compound  space group  case  functional  remark  result  experiment
Cd3SnTe4  P4/mmm  on the lattice of Pb3SnTe4  GGA-PBE  doubtful  DOS within ~0.2 eV of EF 0.337 states/eV per atom  -
CdSc2O4  Fd-3m  -  GGA-PBEsol  -  ν (Hill average) 0.335; polycrystalline longitudinal sound velocity 6.852 km s⁻¹; polycrystalline transverse sound velocity 3.417 km s⁻¹; Debye temperature (elastic) 486.2 K  -
CoPt₃Si₄  Pm, no. 6  -  PET-OMat-S (machine-learned potential)  -  min. optical phonon freq. at Γ (imag. as negative) 51.08 cm^-1  -
anatase HfO₂  -  -  HSE06@PBE  -  calculated bandgap energy 6.19 eV  HfO2 (phase not stated): band gap 6.0 eV (gate oxide)
SnSi₃O₈  C2, no. 5  +3% (001) biaxial strain  MACE-MPA-0 (machine-learned potential)  -  mean atomic volume 17.6 Å³ per atom  -
MgZn₃O₄  P3m1, no. 156  -  MACE-MPA-0 (machine-learned potential)  -  mean atomic volume 12.3 Å³ per atom  -
NbReB  Fmmm, no. 69  uniaxially strained by +3% along [001]  GGA-PBE  -  longest Nb bond length in the first coordination shell 3.087 angstrom; ⟨ε⊥⟩ -0.798 %  -
MgVAsO₆  Cm, no. 8  uniaxially strained by +1.5% along [001]  r²SCAN  -  longest As bond length in the first coordination shell 1.864 angstrom; ⟨ε⊥⟩ -0.514 %  -
WZrSe4  P3m1  on the lattice of WPtSe4  r2SCAN+rVV10  -  DOS within ~0.2 eV of EF 0.311 states/eV per atom  -
In₃GaAs₄  Pmm2, no. 25  -  MACE-MPA-0 (machine-learned potential)  -  G_VRH 22.42 GPa; VRH Young's modulus 59.05 GPa; ν (Hill average) 0.317; empirical Vickers hardness estimate 3.385 GPa; polycrystalline longitudinal sound velocity 3.992 km s⁻¹; polycrystalline transverse sound velocity 2.067 km s⁻¹  -
SnC₅Si₂  P3m1, no. 156  -  PW91  -  DOS within ~0.2 eV of EF 0.113 states/eV per atom  -
NbWTe4  -  sheet, +1.5% uniaxial strain in its plane, at right angles to a shortest lattice vector  GGA-PBEsol  -  calculated bandgap energy 0.00 eV  -